compound	system	functional	remark	net GPC (Ni, 100 °C) [atoms/nm²]	net GPC (Ni, 200 °C) [atoms/nm²]	net GPC (Ni, 300 °C) [atoms/nm²]	net GPC (Ni, 400 °C) [atoms/nm²]
thermal ALD of Ni on Ni(111) from Ni(Me-amd)2, then SiH(CH3)3	doses: 10 Pa for 2 s then 100 Pa for 10 s, with 5 s purges, Me-amd: N,N'-dimethylacetamidinate	a mean-field microkinetic model on r2SCAN+rVV10//rev-vdW-DF2 (worse than guessing on published processes)	this model missed its lab check; the model has no sink for the precursor's carbon, so any that stays limits growth; no growth of Ni, with solid C favoured; that may be false, as this functional puts deposition too far uphill	0.00	0.00	0.00	0.00